Crystal & Space group & System & Method & Result \\
\hline
Pt2S8SnTi & C2/m, monoclinic & (001) in-plane biaxial strain of +2.4% & DFT (PBE) & m_e* 0.43 m₀ \\
MgO6V2 & C2/m, monoclinic & +1.6% [100] uniaxial strain, lateral dimensions fixed & DFT (PBEsol) & harmonic average of the effective mass of holes over crystal directions 3.282 m₀; strain energy 0.453 meV/atom; axial stress under uniaxial loading (tensile positive) 0.925 GPa \\